DFT results

1. Ca6Ag5In (space group Cmmm): r2SCAN CIELAB lightness L* 81, CIELAB a* (+ red, − green) 1, CIE b* 16, chroma in the CIE L*a*b* colour space 16
2. D019 WIr<sub>3</sub> (space group P6<sub>3</sub>/mmc): r2SCAN CIELAB lightness L* 80, CIELAB a* (+ red, − green) -2, CIE b* -2, chroma in the CIE L*a*b* colour space 3
3. YSc<sub>2</sub>MgO (space group P4/mmm): r2SCAN CIELAB lightness L* 77, CIELAB a* (+ red, − green) -3, CIE b* 3, chroma in the CIE L*a*b* colour space 4
4. MnPt<sub>2</sub>Zn (space group I4/mmm): r2SCAN CIELAB lightness L* 82, CIELAB a* (+ red, − green) -1, CIE b* -1, chroma in the CIE L*a*b* colour space 1